Computed values

According to r²SCAN, a Zn atom (bonded to 4 O; 3.52 Å from the defect) at an O vacancy (charge +2; the missing O was bonded to 3 In and 1 Zn; nearest metals In at 2.2 Å, In at 2.4 Å, In at 2.8 Å, In at 3.3 Å and Zn at 3.5 Å) in reduced-density amorphous InGaZnO4 (ρ = 5.53 g cm⁻³) (remark: not checked against measurements; a learned potential made the glass; includes a lasting rearrangement of the glass; without the cell's charged background, about 0.2 eV higher per unit of positive charge; with the core hole its sign may differ) has a Zn 1s binding energy shift in the initial-state approximation, relative to the Zn mean in the pristine film of 0.04 eV and a defect-induced initial-state shift in the Zn 1s binding energy of the same atom of 0.09 eV.